First-principles data

Within GGA-PBE, Si4O7N (space group P1) (intermediate pair configuration) is found to have a shortest N–N distance of 3.531 Å.
Within GGA-PBEsol, Si8C7N (space group P-4m2) (far configuration) is found to have a shortest N–N distance of 4.328 Å.
Cs2Os4O11N (space group P1) (close pair) was studied in r²SCAN, where its shortest N–N distance equals 2.434 Å.
Mg8O7N (space group Fmmm) (close pair) was studied in r²SCAN, where its shortest N–N distance equals 2.858 Å.